Q: What does AM05 give for a neutral H interstitial in MgNiO₂ (R3̄m, No. 166) (28-site supercell)?
A: The total spin magnetic moment of the cell is 13 μB and the highest spin magnetic moment among all atomic sites is 1.511 μB.

Task: estimate the revTPSS result for a neutral vacant Ga site in InGaPSb (R3m, No. 160) ((0001) biaxial strain ε = -0.75% (indexed on the ordered crystal's axes), 28 atoms per cell) (remark: doubtful).
Answer: total spin magnetic moment of the cell 0.000 μB and highest spin magnetic moment among all atomic sites 0.000 μB

Task: estimate the RPBE result for substitutional Sb on the Ge site in SnGeS₄ (I4̄, No. 82) (on 1 of 5 sublattice sites).
Answer: total spin magnetic moment of the cell 1 μB and highest spin magnetic moment among all atomic sites 0.194 μB

Task: estimate the PBE+D3 result for P substituting for Se in Sn2S3Se (Ima2) (1 in 4) (remark: doubtful).
Answer: total spin magnetic moment of the cell 0.333 μB and highest spin magnetic moment among all atomic sites 0.145 μB